Calculated properties

DFT (PBEsol) gives the (100) surface of YCo2P2 (P4/nmm) (3.9 Å film) a workfunction of 4.04 eV.
hybrid DFT (HSE06) gives the (010) monoclinic Hf₂Se₃ surface (P2₁/m) (thickness t = 7.3 Å) a density of states N(E) averaged over approximately E_F ± 0.2 eV of 0.248 states/eV per atom.